RuPtO4 (Cmmm), 4 GPa by SevenNet-0 (machine-learned potential) → lowest zone-center optical phonon frequency (negative if imaginary) 92.68 cm^-1